formula & symmetry & case & functional & remark & result & measured \\
\hline
GaInSSe & P-6m2 & (0001) plane strained biaxially by -2% & HSE06@PBE & - & computed band gap 1.72 eV & - \\
ordered VS0.5Se1.5 & P3m1 & - & PBE+D3(BJ) & - & density ρ 5.544 g/cm³; average nearest-neighbor distance 2.431 angstrom; a-axis length 3.252 angstrom; c 12.13 angstrom; average V-site bond length (6 nearest neighbors) 2.444 angstrom & - \\
InLiO & P4/mmm & - & PBEsol & - & enthalpy of formation -1.18 eV per atom & - \\
monoclinic titanium monoxide & C2/m & (001) plane strained biaxially by -1% & GFN1-xTB (tight binding) & doubtful: it relaxed to a cell whose proportions differ from the given one's by over 8% & density of states within about 0.2 eV of the Fermi energy 1.284 states/eV per atom; E(ε) − E(0) 1.262 meV atom⁻¹; mean in-plane normal stress in the tension-positive convention -1.990 GPa & - \\
LiBiO3 (lithium bismuthate) & R-3 & lattice fixed to that of LiNbO3 & revTPSS & - & computed direct band gap 1.679 eV & unstrained LiBiO3 (Pccn): optical gap = 1.8 eV (diffuse reflectance) \\
Ca3Hf3Si2C2 & P-4m2 & - & PET-MAD-S 1.6 (machine-learned potential) & without LO-TO splitting & maximum zone-center phonon frequency (no LO-TO splitting) 680 cm^-1 & - \\
Co3Cu3Pt2 & P4mm & - & EAM (force field) & - & cell volume per atom 11.9 Å3/atom & - \\
ordered Mg0.4Hg0.6Se & Imm2 & - & RPBE & - & transverse acoustic velocity v_T in polycrystalline form 1.597 km s⁻¹; θ_D^el 172.4 K & - \\